Calculated properties

- LaBiS (I4/mmm): r2SCAN+rVV10 shear modulus G 41.6 GPa, Young's modulus E 104 GPa, Poisson's coefficient ν 0.25, D_calc 7.57 g/cc, hydrostatic bulk modulus 67.2 GPa, AU 0.58
- Mg2ZrZn6 (P6/mmm): r2SCAN σ_abs/V for a small spherical nanoparticle in water at λ = 400–700 nm 14 μm²/μm³, σ_abs/V for a small spherical nanoparticle in water at λ = 700–1350 nm 3.3 μm²/μm³
- Pt7Sb (Fm-3m, No. 225): r2SCAN average Bader charge of Pt -0.16 e, average Bader charge of Sb 1.14 e
- AlPO4 (P21, No. 4): r2SCAN conduction-band effective mass 0.57 m_0